Simulation summary

Within PBEsol+DMFT, YCoF6 (space group R-3, rhombohedral) is found to have a long-time d-shell moment in the paramagnet (maximum over sites) of 3.816 μB and a largest equal-time local magnetic moment of any d shell of 3.837 μB.

Ti3Ru4Ni2Al3 (space group P-3m1, trigonal) (ordered, space group P-3m1, 67% unlike pairs) was studied in HSE06 hybrid DFT (remark: doubtful: it includes the strain energy of another functional's geometry), where its E_f equals -0.93 eV/atom.